Simulation summary

clean cobalt (0001) versus OH-terminated amorphous SiO2 (4.1 OH/nm²), initial uptake of bis(cyclopentadienyl)dihydridomolybdenum with no inhibitor, precursor partial pressure 10 Pa; transition-state theory on rev-vdW-DF2//r²SCAN+rVV10 (no better than guessing on published processes) (remark: this method missed its lab check on sticking probabilities; first steps on ideal surfaces, not a film's selectivity; one patch of a glass that a learned potential made; the limits are for a further step that takes 1 s or no time; the slab has a lower form; this approach missed its lab check on selectivity; uptake on Co(0001) may be too high; uptake on SiO2 may be too high); log10 uptake-rate ratio, Co(0001) over SiO2, at 150 °C (lower bound): 4.5; log10 uptake-rate ratio, Co(0001) over SiO2, at 250 °C (lower bound): 4.5; upper limit of the log10 uptake-rate ratio Co(0001)/SiO2 at 150 °C: 7.5; upper limit of the log10 uptake-rate ratio Co(0001)/SiO2 at 250 °C: 6.9